Computed values

* 4H-SiC(0001):H (one Si–H bond per topmost Si), reaction Mo(PhEt)2 → Mo(PhEt)* + PhEt (Mo(PhEt)2 = bis(ethylbenzene)molybdenum), 0.98 nm² cell, gas at 10 Pa: transition-state theory on rev-vdW-DF2//r²SCAN+rVV10 (remark: this method missed its lab check on sticking probabilities; a lower path may exist; crowded by its periodic images; on the hexagonally stacked one of this polytype's two terraces) activation energy of the reaction from the adsorbed state, from the local Arrhenius slope at 250 °C 2.23 eV, log10 of the surface reaction rate constant relative to the adsorbed state, k in s⁻¹, T = 250 °C -8.4
* clean Ru(0001), reaction [C4H10Si]* + Ru(tmm)(CO)3 → [C4H10Si]Ru(tmm)(CO)2* + CO (Ru(tmm)(CO)3 = tricarbonyl(trimethylenemethane)ruthenium) at a full inhibitor layer of butylsilane (bound by SiH3(nBu) → SiC4H10* + H2; 6.3 per nm²), 1.57 nm² cell, gas at 10 Pa: transition-state theory on r²SCAN+rVV10 (remark: not checked against measurements; from a constrained structure, not a true saddle; the final products' energy is unknown; the reference layer relaxed to a lower form; with estimated vibrations) log10(net TOF / s⁻¹) at 150 °C, without competing reactions -110.6, log10(net TOF / s⁻¹) at 250 °C, without competing reactions -89.7, log10(net TOF / s⁻¹) at 350 °C, without competing reactions -75.5
* a-Al₂O₃ (7.2 OH/nm²), reaction O-H* + Ru(acac)2(CO)2 → O-Ru(acac)(CO)2* + Hacac (Ru(acac)2(CO)2 = bis(acetylacetonato)dicarbonylruthenium), 2.22 nm² cell, gas at 10 Pa: transition-state theory on ωB97M-V//r²SCAN+rVV10 (remark: r2SCAN+rVV10 missed its lab check on sticking probabilities; one patch of a glass that a learned potential made; the slab has a lower form) log10(net TOF / s⁻¹) at 150 °C, without competing reactions -10.1, log10(net TOF / s⁻¹) at 250 °C, without competing reactions -7.4, log10(net TOF / s⁻¹) at 350 °C, without competing reactions -6.1, log10(net TOF / s⁻¹) at 450 °C, without competing reactions -5.3
* clean distorted cubic-phase TaN(100), inhibitor layer of pyridine (bound by pyridine → C5H4N* + ½ H2), 1.54 nm² cell: r²SCAN+rVV10 (remark: this method missed its lab check on layers' densities and losses; its electronic state is in doubt; r2SCAN+rVV10's magnetism here may be an artefact) ΔE_rxn per added molecule, 0 → 0.6 nm⁻² -2.00 eV
* OH-covered Cu₂O(100) (5.6 bridging OH per nm²), a model for native Cu oxide, reaction O-H* + Ru(EtCp)(dmpd) → O-Ru(dmpd)* + EtCpH (Ru(EtCp)(dmpd) = (2,4-dimethylpentadienyl)(ethylcyclopentadienyl)ruthenium), 1.43 nm² cell, gas at 10 Pa: transition-state theory on rev-vdW-DF2//r²SCAN+rVV10 (remark: this method missed its lab check on sticking probabilities; a higher saddle may lie on the way; crowded by its periodic images) log10 of the surface reaction rate constant relative to the adsorbed state, k in s⁻¹, T = 250 °C -4.6
* W(110), with half a layer of O in threefold hollows (2×1), bis(ethylcyclopentadienyl)ruthenium adsorbed, 1.13 nm² cell, gas at 10 Pa: transition-state theory on r²SCAN+rVV10 (remark: not checked against measurements) log10(equilibrium coverage) of the molecularly adsorbed species at 250 °C, as a fraction of sites and with reactions neglected -3.8
* bare TiC(100), reaction [C4H9S]* + Hf(NMe2)4 → NMe2* + [C4H9S]Hf(NMe2)3 (Hf(NMe2)4 = tetrakis(dimethylamido)hafnium) at a full inhibitor layer of butanethiol (bound by BuSH → C4H9S* + H*; 2.5 per nm²), less one molecule per cell,, 1.21 nm² cell: rev-vdW-DF2//r²SCAN+rVV10 (remark: not checked against measurements; from a constrained structure, not a true saddle) ΔE_TS (vs. separated reactants) -0.29 eV
* clean Cu(111), reaction [C4H9S]* + Ru(chd)(CO)3 → [C4H9S]Ru(chd)(CO)2* + CO (Ru(chd)(CO)3 = tricarbonyl(1,3-cyclohexadiene)ruthenium) at a full inhibitor layer of butanethiol (bound by BuSH → C4H9S* + ½ H2; 6.1 per nm²), less one molecule per cell,, 1.48 nm² cell: optB88-vdW//r²SCAN+rVV10 (remark: not checked against measurements; from a constrained structure, not a true saddle) ΔE_TS (vs. separated reactants) 2.42 eV, E_TS − E_IS, with the adsorbed state as initial state (IS) 3.22 eV
* a-HfO₂ (6.7 OH/nm²), HfI4 adsorbed on a full inhibitor layer of (dimethylamino)trimethylsilane (bound by SiMe3(NMe2) + H* → SiC3H9* + C2H7N; 2.5 per nm²), 1.19 nm² cell, gas at 10 Pa: transition-state theory on ωB97M-V//r²SCAN+rVV10 (remark: not checked against measurements; one patch of a glass that a learned potential made; with estimated vibrations) log10(equilibrium coverage) of the molecularly adsorbed species at 250 °C, as a fraction of sites and with reactions neglected -0.4
* a-SiO₂ (4.1 OH/nm²), tetrakis(dimethylamido)hafnium adsorbed on a full inhibitor layer of (dimethylamino)dimethyl(octyl)silane (bound by SiMe2(nOct)(NMe2) + H* → SiC10H23* + C2H7N; 2.8 per nm²), less one molecule per cell,, 1.45 nm² cell: transition-state theory on optB88-vdW//r²SCAN+rVV10 (remark: not checked against measurements; a better pose may have been missed; one patch of a glass that a learned potential made; the reference layer relaxed to a lower form; the slab has a lower form; with estimated vibrations) Arrhenius E_a for molecular desorption at 250 °C 1.05 eV, log10 of the first-order rate constant for molecular desorption in s⁻¹ at 150 °C 6.6, log10 of the first-order rate constant for molecular desorption in s⁻¹ at 250 °C 9.0, log10 of the first-order rate constant for molecular desorption in s⁻¹ at 350 °C 10.6
* clean C54-TiSi₂(001), reaction [C2H3O2]* + Hf(NMe2)4 → NMe2* + [C2H3O2]Hf(NMe2)3* (Hf(NMe2)4 = tetrakis(dimethylamido)hafnium) at a full inhibitor layer of acetic acid (bound by AcOH → C2H3O2* + H*; 3.2 per nm²), 1.57 nm² cell: rev-vdW-DF2//r²SCAN+rVV10 (remark: not checked against measurements; the slab has a lower form) ΔE_r for forming the adsorbed products from the non-interacting reactants -0.29 eV
* clean Mo(110), reaction [C7H15F3NSi]* + MoCl5 → Cl* + [C7H15F3NSi]MoCl4* at a full inhibitor layer of (dimethylamino)dimethyl(3,3,3-trifluoropropyl)silane (bound by SiMe2(C2H4CF3)(NMe2) → SiC7H15NF3* + ½ H2; 2.0 per nm²), 1.54 nm² cell, gas at 10 Pa: transition-state theory on rev-vdW-DF2//r²SCAN+rVV10 (remark: not checked against measurements; from a constrained structure, not a true saddle; the top may be a constrained point on the way into the layer; with estimated vibrations) log10 of the back-reaction rate constant in s⁻¹ at 400 °C -8.8, log10 of the reaction probability at 400 °C 0.0